DFT results

With r2SCAN with HSE06 band edges, we obtain for a Rh/Ga2AsP(001) Schottky contact (remark: this method failed a lab check: a barrier's change between two contacts on one III–V crystal; this method failed a lab check: a barrier's change between two nitrides or other such compounds on Si or Ge) a Schottky barrier height for electrons of 1.17 eV and a Schottky barrier height for holes of 0.643 eV.
Calculations on Ca(110)/BiAlO3(11-20) with r2SCAN+rVV10 with HSE06 band edges (remark: this method failed a lab check: a barrier's change between two metals on one substrate) yield a Schottky barrier height for electrons of 0.731 eV and a Schottky barrier height for holes of 2.95 eV.
Calculations on Pt(111)/Al2Ge2O7(11-1) with r2SCAN+rVV10 with HSE06 band edges (remark: this method failed a lab check: a barrier's change between two metals on one substrate) yield a Schottky barrier height for electrons of 1.92 eV and a Schottky barrier height for holes of 3.74 eV.
Calculations on Ta2Se(001)/CuGaTe2(110) with r2SCAN+rVV10 with HSE06 band edges (remark: this method failed a lab check: a barrier's change between two metals on one substrate) yield a Schottky barrier height for electrons of 0.165 eV and a Schottky barrier height for holes of 1.03 eV.
Calculations on P21/c MoO2(10-1) on F-43m CdSe(110) with r2SCAN+rVV10 with HSE06 band edges (remark: this method failed a lab check: a barrier's change between two metals on one substrate) yield a Schottky barrier height for electrons of 0.144 eV and a Schottky barrier height for holes of 1.25 eV.
Calculations on Pnma Co2Si(100) on R3m InSe(0001), fit 2 with r2SCAN+rVV10 with HSE06 band edges (remark: this method failed a lab check: a barrier's change between two metals on one substrate) yield a Schottky barrier height for electrons of 0.161 eV and a Schottky barrier height for holes of 0.963 eV.
With r2SCAN+rVV10 with HSE06 band edges, we obtain for P42/mnm MoO2(101) on P41212 TeO2(100) (remark: this method failed a lab check: a barrier's change between two metals on one substrate) a Schottky barrier height for electrons of 1.42 eV and a Schottky barrier height for holes of 2.70 eV.
With r2SCAN+rVV10 with HSE06 band edges, we obtain for the 1L-HfS2/IrO2(110) interface (remark: this method failed a lab check: a barrier's change between two contacts, against spectra) a Schottky barrier height for electrons of 0.965 eV and a Schottky barrier height for holes of 1.09 eV.
Calculations on V3B2(100)/AlSb(110) with r2SCAN+rVV10 with HSE06 band edges (remark: this method failed a lab check: a barrier's change between two metals on one substrate) yield a Schottky barrier height for electrons of 1.27 eV and a Schottky barrier height for holes of 0.280 eV.
Calculations on TiSi(210)/AgYTe2(001) with r2SCAN+rVV10 with HSE06 band edges (remark: this method failed a lab check: a barrier's change between two metals on one substrate) yield a Schottky barrier height for electrons of 0.472 eV and a Schottky barrier height for holes of 0.965 eV.
Calculations on I4/mmm In(110) on Pmc21 AlGaN2(100) [wurtzite (11-20)] with r2SCAN+rVV10 with HSE06 band edges (remark: this method failed a lab check: a barrier's change between two metals on one substrate) yield a Schottky barrier height for electrons of 1.76 eV and a Schottky barrier height for holes of 2.63 eV.
Calculations on a Ru/CdS(0001) Schottky contact with r2SCAN with HSE06 band edges (remark: this method failed a lab check: a barrier's change between two contacts on one III–V crystal; this method failed a lab check: a barrier's change between two nitrides or other such compounds on Si or Ge) yield a Schottky barrier height for electrons of -0.362 eV and a Schottky barrier height for holes of 2.53 eV. When Ru on CdS is measured, the Schottky barrier for electrons is 1.28 eV (in air).
With r2SCAN with HSE06 band edges, we obtain for W on Ge(110) a Schottky barrier height for electrons of 0.488 eV and a Schottky barrier height for holes of 0.165 eV. As measured, W on Ge has a Schottky barrier for electrons of 0.48 eV (300 K, n-type; average where reported values spread).
With r2SCAN+rVV10 with HSE06 band edges, we obtain for α-W(110)/Ca2Nb2O7(110) (remark: this method failed a lab check: a barrier's change between two metals on one substrate) a Schottky barrier height for electrons of 0.425 eV and a Schottky barrier height for holes of 2.50 eV.
Calculations on Co2B(101)/LaCuOSe(102) with r2SCAN+rVV10 with HSE06 band edges (remark: this method failed a lab check: a barrier's change between two metals on one substrate) yield a Schottky barrier height for electrons of 1.67 eV and a Schottky barrier height for holes of 0.958 eV.
With r2SCAN+rVV10 with HSE06 band edges, we obtain for Al(110)/Te2SO7(110), coincidence cell 3 (remark: this method failed a lab check: a barrier's change between two metals on one substrate) a Schottky barrier height for electrons of 2.16 eV and a Schottky barrier height for holes of 2.66 eV.
With r2SCAN+rVV10 with HSE06 band edges, we obtain for Im-3m Ta(100) on C2221 Y3TaO7(010) (remark: this method failed a lab check: a barrier's change between two metals on one substrate) a Schottky barrier height for electrons of 1.46 eV and a Schottky barrier height for holes of 3.60 eV.
With r2SCAN+rVV10 with HSE06 band edges, we obtain for NbSe2(0001)/LuNiSb(110) (remark: this method failed a lab check: a barrier's change between two metals on one substrate) a Schottky barrier height for electrons of 0.279 eV and a Schottky barrier height for holes of 0.0652 eV.
Calculations on Ga(111)/Ag2BaGeS4(110) with r2SCAN+rVV10 with HSE06 band edges (remark: this method failed a lab check: a barrier's change between two metals on one substrate) yield a Schottky barrier height for electrons of 0.906 eV and a Schottky barrier height for holes of 0.720 eV.
Calculations on the 1L-GaSe/Tl(0001) interface with r2SCAN+rVV10 with HSE06 band edges (remark: this method failed a lab check: a barrier's change between two contacts, against spectra) yield a Schottky barrier height for electrons of 0.447 eV and a Schottky barrier height for holes of 2.54 eV.
Calculations on Cu(100)/K2PtS2(011), coincidence cell 2 with r2SCAN+rVV10 with HSE06 band edges (remark: this method failed a lab check: a barrier's change between two metals on one substrate) yield a Schottky barrier height for electrons of 0.612 eV and a Schottky barrier height for holes of 1.79 eV.
With r2SCAN+rVV10 with HSE06 band edges, we obtain for an Au(111)/ZnWO4(010) stack a Schottky barrier height for electrons of 1.45 eV.
Calculations on a NbB2/InGaAs2(001) Schottky contact with r2SCAN with HSE06 band edges (remark: this method failed a lab check: a barrier's change between two contacts on one III–V crystal; this method failed a lab check: a barrier's change between two nitrides or other such compounds on Si or Ge) yield a Schottky barrier height for electrons of 0.0110 eV and a Schottky barrier height for holes of 0.508 eV.
With r2SCAN+rVV10 with HSE06 band edges, we obtain for Au(111)/AlF3(01-12) (remark: this method failed a lab check: a barrier's change between two metals on one substrate) a Schottky barrier height for electrons of 2.42 eV and a Schottky barrier height for holes of 8.33 eV.